First-principles data

At the r2SCAN on r2SCAN+rVV10 geometries level, one triplet O2 molecule in fluorinated silicate glass (SiOF) containing 7 at.% F (Si36F8O68 cell) (single-cell bottleneck, ring: 7 Si + 7 O, centre to nearest atom of unperturbed glass: 2.06 Å, shortest contact: O–O 2.57 Å) (remark: not checked against measurements; the glass is a bond-switching model; the search can miss sites where the gas takes an electron or reacts) shows a permeation barrier (highest point on the lowest-barrier path through the glass, relative to the free gas) of 0.59 eV and a bottleneck energy of the easiest diffusion path through the glass, relative to the most stable site of 0.71 eV.